Calculated properties

According to r2SCAN+rVV10, CaFe2O4-type BaDy2S4 has a root mean square displacement (RMSD) of S along the crystallographic a axis at 298 K of 0.092 Å, an rms vibrational amplitude of S in the b direction at 298 K of 0.084 Å and a √⟨u_c²⟩ of S at 298 K of 0.091 Å.